Simulation summary

Within mBEEF, dimorphite (As4S3) in Pnma (+1% biaxial strain in the (001) plane, other dimensions held) is found to have a directional harmonic mean hole mass ⟨1/mh*⟩⁻¹ of 2.136 mₑ.
BeNaKGeCl6 in R3 (+1% biaxial strain in the (0001) plane) was studied in DFT (PBEsol) (remark: doubtful), where its directional harmonic mean hole mass ⟨1/mh*⟩⁻¹ equals 4.072 mₑ.
Within mBJ+SOC, CaTiIrAl intermetallic in F-43m (remark: doubtful) is found to have a directional harmonic mean hole mass ⟨1/mh*⟩⁻¹ of 0.848 mₑ.
InSeO3H in P-1 (on the lattice of InSeO3F) was studied in DFT (r2SCAN) (remark: doubtful), where its directional harmonic mean hole mass ⟨1/mh*⟩⁻¹ equals 1.552 mₑ.
strontium lanthanum tin oxide (SrLa2SnO6) in R3 (+1% biaxial strain in the (0001) plane) was studied in DFT (PBEsol), where its directional harmonic mean hole mass ⟨1/mh*⟩⁻¹ equals 1.616 mₑ, its strain energy Es equals 2.115 meV/atom and its average in-plane stress (tensile positive) equals 2.286 GPa.
Within MS2, Sn2BiScPb2O9 in Cmmm (remark: doubtful) is found to have a directional harmonic mean hole mass ⟨1/mh*⟩⁻¹ of 1.459 mₑ.
Within SCAN, Mg8SeTe7 in Pmm2 is found to have a directional harmonic mean hole mass ⟨1/mh*⟩⁻¹ of 0.473 mₑ.
lithium hexafluorostannate in R3 was studied in HSEsol (remark: doubtful), where its directional harmonic mean hole mass ⟨1/mh*⟩⁻¹ equals 5.104 mₑ.
Within DFT (PBEsol), SnCaSb2O8 in C2/m (remark: doubtful: it relaxed to a cell whose proportions differ from the given one's by over 8%) is found to have a directional harmonic mean hole mass ⟨1/mh*⟩⁻¹ of 1.610 mₑ, a G_Hill of 77.10 GPa, a modulus of elasticity (Hill average) of 199.9 GPa, a polycrystalline Poisson's ratio ν (Hill average) of 0.296 and an isotropic aggregate VP of 6.751 km s⁻¹.
lithium strontium chromium oxide (Li2SrCrO4) in I-42m was studied in OFR2 (remark: doubtful), where its directional harmonic mean hole mass ⟨1/mh*⟩⁻¹ equals 5.231 mₑ.
Within mBJ, BeGa2SiN4 in I-42m is found to have a directional harmonic mean hole mass ⟨1/mh*⟩⁻¹ of 0.649 mₑ.
ZrK2PoO6 in Fm-3m was studied in hybrid DFT (HSE06) (remark: doubtful), where its directional harmonic mean hole mass ⟨1/mh*⟩⁻¹ equals 1.423 mₑ.
C4H10N2O4 in P212121 was studied in r2SCAN+D3(BJ), where its directional harmonic mean hole mass ⟨1/mh*⟩⁻¹ equals 4.114 mₑ.
Al5InP2As4 in P3m1 (at 1 GPa) was studied in DFT (r2SCAN), where its directional harmonic mean hole mass ⟨1/mh*⟩⁻¹ equals 0.314 mₑ.
Within EV93, sulfur dioxide in Aea2 is found to have a directional harmonic mean hole mass ⟨1/mh*⟩⁻¹ of 2.368 mₑ.
Within DFT (PBEsol), CuInGeS3 in Ama2 is found to have a directional harmonic mean hole mass ⟨1/mh*⟩⁻¹ of 0.825 mₑ.
potassium magnesium antimonide (KMg4Sb3) in R-3m was studied in WC, where its directional harmonic mean hole mass ⟨1/mh*⟩⁻¹ equals 0.261 mₑ.
PbCs2F2I4 in I4/mmm was studied in SCAN (remark: doubtful), where its directional harmonic mean hole mass ⟨1/mh*⟩⁻¹ equals 0.879 mₑ.
gallium(III) telluride in I41md (on the lattice of Al2Te3) was studied in DFT-LDA, where its directional harmonic mean hole mass ⟨1/mh*⟩⁻¹ equals 0.277 mₑ. In experiments on unstrained Ga2Te3 (α, cubic, F-43m), the hole mass is 0.23 m_e.
Within rev-vdW-DF2, hafnium titanium tin sulfide (HfTiSnS6) in Cm is found to have a directional harmonic mean hole mass ⟨1/mh*⟩⁻¹ of 0.749 mₑ.
cadmium zinc sulfide (CdZn6S7) in R3m was studied in DFT (r2SCAN), where its directional harmonic mean hole mass ⟨1/mh*⟩⁻¹ equals 0.634 mₑ.
Within DFT (r2SCAN), cubic barium zirconate (remark: doubtful) is found to have a directional harmonic mean hole mass ⟨1/mh*⟩⁻¹ of 1.270 mₑ.
Within DFT (PBEsol), chalcopyrite CuGaS2 in I-42d (+1.5% uniaxial strain along [100], other dimensions held) is found to have a directional harmonic mean hole mass ⟨1/mh*⟩⁻¹ of 0.334 mₑ and a stress along the uniaxial loading direction (positive for tension) of 1.738 GPa. As measured, unstrained CuGaS2 (chalcopyrite, I-42d) has a hole mass of 0.69 m_e.
thallium manganese bromide (TlMnBr3) in Pm-3m was studied in DFT (r2SCAN), where its directional harmonic mean hole mass ⟨1/mh*⟩⁻¹ equals 0.847 mₑ and its highest spin moment of any atom equals 4.436 μ_B.